A neutral Ga-on-Al antisite defect (Ga(Al)) in AlGaSe4Zn (I-4) (35 atoms per supercell, pure elements as reference) was studied in PET-MAD-S 1.6 (machine-learned potential), where its formation energy equals 0.8 eV.
A neutral In-on-Al antisite defect (In(Al)) (site 1 of 2) in Al2GaInO6 (Cm) (30 atoms per supercell, pure elements as reference) was studied in optB88-vdW (remark: doubtful: it includes the strain energy of another functional's geometry), where its formation energy equals 5.1 eV.
Within DFT (PBE), a neutral In-on-Al antisite defect (In(Al)) (site 2 of 2) in Al2InO6Sc (R3) (40 atoms per supercell, pure elements as reference) (remark: doubtful: it includes the strain energy of another functional's geometry) is found to have a formation energy of 4.9 eV.
A neutral P-site vacancy (V(P)) in P2SSi2 (Cmc2_1) (30 atoms per supercell, pure elements as reference) was studied in DFT (PBEsol), where its formation energy equals 2.4 eV.